Computed values

formula, symmetry, theory, result
Mg2(Se2O5)(SeO3), "P-1, No. 2", DFT-r2SCAN, calculated minimum direct energy gap 4.23 eV
FrCuF3, "P4/mbm, No. 127", DFT-r2SCAN, calculated minimum direct energy gap 2.03 eV; calculated Eg^SOC 2.01 eV
Rb3Ca2SnCl9, P-3m1, DFT-HSE06, "calculated minimum direct energy gap 4.81 eV; calculated Eg^SOC 4.51 eV; calculated direct gap Eg,dir with spin-orbit coupling included 4.69 eV"
Tl2PbHgBr4, "C2/m, No. 12", r2SCAN+rVV10, calculated minimum direct energy gap 2.36 eV; calculated Eg^SOC 1.82 eV
Rb2KUO4, "C2/m, No. 12", DFT-HSE06, calculated minimum direct energy gap 3.64 eV
double perovskite Ba2MgUO6, -, DFT-HSE06, "calculated minimum direct energy gap 3.95 eV; calculated Eg^SOC 3.63 eV; calculated direct gap Eg,dir with spin-orbit coupling included 3.64 eV"
CuZnTi(PO4)3, "R3c, No. 161", DFT-HSE06, calculated minimum direct energy gap 2.46 eV
K4Zr5O12, "P-3m1, No. 164", DFT-HSE06, calculated minimum direct energy gap 4.64 eV; calculated Eg^SOC 4.64 eV
TlTeF5, "Pnma, No. 62", DFT-HSE06, "calculated minimum direct energy gap 6.13 eV; calculated Eg^SOC 5.64 eV; calculated direct gap Eg,dir with spin-orbit coupling included 5.99 eV"
LiGe2O2(AsO4), "C2/c, No. 15", DFT-HSE06, calculated minimum direct energy gap 4.68 eV; calculated Eg^SOC 4.67 eV
YbBO3, R-3c, DFT-HSE06, calculated minimum direct energy gap 4.52 eV
Sc2InIrO8, "Cmmm, No. 65", DFT-HSE06, calculated minimum direct energy gap 0.73 eV